At the VASP (PBE-TS) level, GaPO4-LAU at T = 380 K and p = 3 bar (100% Cl2) shows a heat of adsorption Q_ads of 47.5 kJ mol⁻¹ and an intracrystal diffusional barrier of 4.12 RT.